Calculated properties

| Compound | Symmetry | System | Functional | Result |
|---|---|---|---|---|
| Cd3SeS2 | Imm2 | - | Stillinger-Weber (force field) | mean atomic volume 25.8 A^3/atom |
| SrCu2Sb2 | P4/nmm, #129 | (100) surface plane, 4.5 Å film | r²SCAN | work function φ 3.94 eV |